1. MgHfN2 (I41/amd): r2SCAN lattice thermal conductivity enhancement on isotopic purification at 300 K (r2SCAN) 1.7 %